PBEsol gives Pb3Zr2O7 (I4/mmm) a hole effective mass (harmonic mean over directions) of 0.527 m₀.
LDA predicts that orthorhombic germanium oxide (Ima2) (remark: doubtful) has a hole effective mass (harmonic mean over directions) of 4.573 m₀.